Calculated properties

Task: estimate the DFT (PBEsol) result for orthorhombic perovskite potassium niobate (input structure: Amm2 (No. 38)).
Answer: E − E(R3m) 0.32 meV/atom

Q: What does revPBE give for BiAs [P63mc]?
A: The E − E(R3m) is 74.30 meV/atom.

Task: estimate the DFT (PBEsol) result for zinc-blende Si0.5Ge0.5 [F-43m] (remark: doubtful: it includes the strain energy of another functional's geometry).
Answer: E − E(R3m) -0.17 meV/atom

Task: estimate the DFT-LDA result for ε-gallium selenide.
Answer: E − E(R3m) 0.36 meV/atom, G_Hill 18.94 GPa and E_VRH 47.33 GPa

Q: What does r2SCAN meta-GGA give for hexagonal boron nitride (remark: doubtful: it includes the strain energy of another functional's geometry)?
A: The E − E(R3m) is 1.59 meV/atom.

Task: estimate the PW91 result for 4H-silicon carbide [P6_3mc] (initial symmetry P63mc).
Answer: E − E(R3m) 0.35 meV/atom

Q: What does r2SCAN meta-GGA give for zinc sulfide (ZnS) [P6_3/mmc] (remark: doubtful: it includes the strain energy of another functional's geometry)?
A: The E − E(R3m) is 337.5 meV/atom.

Q: What does PET-OMat-S+D3(BJ) (machine-learned potential) give for ordered Cd0.5Zn0.5S [P3m1]?
A: The E − E(R3m) is 1.11 meV/atom.

Task: estimate the DFT-LDA result for ordered Mg0.5Cd0.5Te [P-4m2] (remark: doubtful: it includes the strain energy of another functional's geometry).
Answer: E − E(R3m) 3.01 meV/atom

Task: estimate the non-SCC DFTB+LJ (tight binding) result for 1T-molybdenum disulfide (remark: doubtful: it includes the strain energy of another functional's geometry).
Answer: E − E(R3m) 362.9 meV/atom

Q: What does DFT-LDA give for BiMnO3 [P4mm] (remark: doubtful: it includes the strain energy of another functional's geometry)?
A: The E − E(R3m) is 13.80 meV/atom.

Q: What does LDA (VWN) give for rock-salt indium monoselenide [Fm-3m] (remark: doubtful: it includes the strain energy of another functional's geometry)?
A: The E − E(R3m) is 31.82 meV/atom.

Q: What does rigid-ion Morse (force field) give for ordered Mg0.5Zn0.5O [R-3m]?
A: The E − E(R3m) is -117.8 meV/atom.

Q: What does r2SCAN meta-GGA give for germanium selenide (GeSe) [P6_3mc]?
A: The E − E(R3m) is 150.4 meV/atom.

Q: What does DFT-LDA give for orthorhombic perovskite barium titanate (remark: doubtful: it includes the strain energy of another functional's geometry)?
A: The E − E(R3m) is -0.01 meV/atom.

Task: estimate the DFT (PBE) result for ordered Si0.5Sn0.5 [P6_3mc] (initialized in form 2 of P63mc) (remark: doubtful: it includes the strain energy of another functional's geometry).
Answer: E − E(R3m) 2.66 meV/atom